First-principles data

1. InSb3S2Te4 [P1, #1], two-dimensional structure, 2 layers: optB86b-vdW EA 5.10 eV
2. SrAgBiSe3 [P21/m, #11], (010) face, 10.4 Å film: r2SCAN+D3(BJ) EA 3.90 eV
3. Cu2InAlS2Se2 [C2], (100) surface, 8.3 Å film: DFT-HSE06 EA 3.38 eV
4. CsO4Br [I41/amd, #141], (001) face, 11.1 Å film: HSE12s EA 2.61 eV